DFT results

r²SCAN gives Sc₃Cu₄Sn₄ [Immm] a density of states at the Fermi level with spin-orbit coupling of 0.21 per eV per atom.